Calculated properties

r2SCAN run on SrEu(CN2)Cl2 in Cm finished: magnetic moment per atom = 1.0 μ_B/atom
r²SCAN+U run on FeV₄O₁₂ in P1, triclinic finished: magnetic moment per atom = 0.0 μ_B/atom